Y2Ga6As7N in Amm2
functional: mBEEF
N(E) within ~0.4 eV of E_F: 0.167 states/eV per atom

BaMg6Ag4 in P-6m2
functional: DFT (r2SCAN)
unit-cell edge length a: 7.925 angstrom
length of lattice vector c: 4.611 angstrom

ordered PbS0.5Se0.5 (1 0 0) surface in Pmn2_1, 6.4 Å slab
functional: DFT (r2SCAN)
E_vac − E_VBM: 4.70 eV

Cs2AgPbCl6 in I4/mmm, neutral Cs vacancy, 40-atom cell
functional: DFT (r2SCAN)
average outward movement of the atoms coordinating the defect site: 0.089 angstrom
largest host-atom relaxation distance: 0.096 angstrom

Hf2TiAl3 in P6_3/mmc
functional: DFT (r2SCAN)
unit-cell edge length a: 5.354 angstrom
length of lattice vector c: 8.662 angstrom
density ρ: 7.502 g/cm3
average distance from each atom to its closest neighbor: 2.754 angstrom
min. internuclear distance: 2.607 angstrom

AuCu6Sn5 in P-6m2, neutral Sn_i, periodic cell with 36 atoms
functional: DFT (PBEsol)
N(E) within ~0.4 eV of E_F: 0.337 states/eV per atom

TiPt6Sn in P4/mmm, neutral Ti vacancy, 32-atom cell
functional: optPBE-vdW
N(E) within ~0.4 eV of E_F: 0.538 states/eV per atom

ordered Hf0.375Zr0.625N in R-3m, Bi_Zr (site 3 of 3), site fraction 1/10
functional: DFT (r2SCAN)
N(E) within ~0.4 eV of E_F: 0.314 states/eV per atom

Co4PtAl5 in P4/mmm
functional: DFT (r2SCAN)
formation energy: -0.62 eV atom⁻¹

Ti2Mo2Ru (1 1 0) surface in I4/mmm, 8.7 Å slab
functional: rev-vdW-DF2
electron work function: 4.64 eV

Zr5Co2Ga in I4/mcm, Al_Ga, site fraction 1/4
functional: DFT-LDA
remark: doubtful: it includes the strain energy of another functional's geometry
ΔE_sub: 0.58 eV

PtAu5 (0 1 0) surface in Cmmm, 17.9 Å slab
functional: DFT (PBEsol)
E_surf: 1.26 J/m²